First-principles data

## Hf3FeSn (space group P21/m)
r²SCAN results
magnitude of m_s(Fe) with SOC: 1.45 μ_B

## strontium cobalt tin oxide Sr2CoSnO6 (space group No. 123)
r2SCAN+U results
magnitude of m_s(Co) with SOC: 2.47 μ_B